At the DFT-HSE06 level, the orthorhombic AlIn2N2As (100) surface [Imm2] (slab thickness = 3.7 Å) shows a CBM depth below vacuum of 3.2 eV.